With scalar-relativistic r2SCAN, we obtain for an isolated pair of neutral F and Mo atoms (lowest electronic state found, head-on collision, by centre-of-mass energy) (remark: not checked against measurements) a distance of closest approach (at 1 eV) of 1.433 Å, a distance of closest approach (at 3 eV) of 1.385 Å, a distance of closest approach (at 10 eV) of 1.265 Å, a distance of closest approach (at 30 eV) of 1.082 Å, a distance of closest approach (at 100 eV) of 0.852 Å and a distance of closest approach (at 300 eV) of 0.658 Å. With scalar-relativistic MP2, we obtain for the Na–Bi pair (neutral atoms, isolated) (lowest electronic state found, head-on collision, by centre-of-mass energy) (remark: not checked against measurements; less sure, as one determinant describes the pair poorly) a distance of closest approach (at 300 eV) of 0.799 Å. With scalar-relativistic Hartree-Fock, we obtain for the Ga–Zr pair (neutral atoms, isolated) (lowest electronic state found, head-on collision, by centre-of-mass energy) (remark: not checked against measurements) a distance of closest approach (at 1000 eV) of 0.612 Å and a distance of closest approach (at 3000 eV) of 0.4316 Å. Calculations on an isolated pair of neutral S and In atoms (lowest electronic state found, head-on collision, by centre-of-mass energy) with scalar-relativistic Hartree-Fock (remark: not checked against measurements) yield a distance of closest approach (at 1000 eV) of 0.568 Å and a distance of closest approach (at 3000 eV) of 0.3846 Å. Calculations on an isolated pair of neutral Al and Ca atoms (lowest electronic state found, head-on collision, by centre-of-mass energy) with scalar-relativistic PBE0 (remark: not checked against measurements) yield a distance of closest approach (at 1 eV) of 2.186 Å, a distance of closest approach (at 3 eV) of 1.944 Å, a distance of closest approach (at 10 eV) of 1.566 Å, a distance of closest approach (at 30 eV) of 1.248 Å, a distance of closest approach (at 100 eV) of 0.939 Å and a distance of closest approach (at 300 eV) of 0.646 Å. With scalar-relativistic LDA, we obtain for the As–Xe pair (neutral atoms, isolated) (lowest electronic state found, head-on collision, by centre-of-mass energy) (remark: not checked against measurements) a distance of closest approach (at 1 eV) of 2.406 Å, a distance of closest approach (at 3 eV) of 2.090 Å, a distance of closest approach (at 10 eV) of 1.791 Å, a distance of closest approach (at 30 eV) of 1.509 Å, a distance of closest approach (at 100 eV) of 1.188 Å and a distance of closest approach (at 300 eV) of 0.919 Å. With scalar-relativistic LDA, we obtain for the Be–Cu pair (neutral atoms, isolated) (lowest electronic state found, head-on collision, by centre-of-mass energy) (remark: not checked against measurements) a distance of closest approach (at 1000 eV) of 0.2943 Å and a distance of closest approach (at 3000 eV) of 0.1791 Å. With scalar-relativistic CCSD(T), we obtain for the Ne–Ba pair (neutral atoms, isolated) (lowest electronic state found, head-on collision, by centre-of-mass energy) (remark: not checked against measurements; the basis may hold a barely bound electron too tightly) a distance of closest approach (at 3000 eV) of 0.3402 Å. Calculations on the Ni–Pd pair (neutral atoms, isolated) (lowest electronic state found, head-on collision, by centre-of-mass energy) with scalar-relativistic Hartree-Fock (remark: not checked against measurements) yield a distance of closest approach (at 1 eV) of 1.999 Å, a distance of closest approach (at 3 eV) of 1.828 Å, a distance of closest approach (at 10 eV) of 1.589 Å, a distance of closest approach (at 30 eV) of 1.340 Å, a distance of closest approach (at 100 eV) of 1.058 Å and a distance of closest approach (at 300 eV) of 0.822 Å. Calculations on the P–V pair (neutral atoms, isolated) (lowest electronic state found, head-on collision, by centre-of-mass energy) with scalar-relativistic ωB97M-V (remark: not checked against measurements) yield a distance of closest approach (at 1000 eV) of 0.4503 Å and a distance of closest approach (at 3000 eV) of 0.2954 Å. Calculations on the Ni–Rb pair (neutral atoms, isolated) (lowest electronic state found, head-on collision, by centre-of-mass energy) with scalar-relativistic ωB97M-V (remark: not checked against measurements) yield a distance of closest approach (at 1 eV) of 1.959 Å, a distance of closest approach (at 3 eV) of 1.726 Å, a distance of closest approach (at 10 eV) of 1.490 Å, a distance of closest approach (at 30 eV) of 1.265 Å, a distance of closest approach (at 100 eV) of 1.012 Å and a distance of closest approach (at 300 eV) of 0.801 Å. Calculations on an isolated pair of neutral Cl and La atoms (lowest electronic state found, head-on collision, by centre-of-mass energy) with scalar-relativistic MP2 (remark: not checked against measurements) yield a distance of closest approach (at 1 eV) of 1.848 Å, a distance of closest approach (at 3 eV) of 1.787 Å, a distance of closest approach (at 10 eV) of 1.643 Å, a distance of closest approach (at 30 eV) of 1.431 Å, a distance of closest approach (at 100 eV) of 1.139 Å and a distance of closest approach (at 300 eV) of 0.853 Å.